Task: estimate the r2SCAN meta-GGA result for TiRh2Pt5 in Pbam.
Answer: states at Fermi level with spin-orbit coupling 0.91 per eV per atom and cohesive energy with spin-orbit coupling 5.57 eV/atom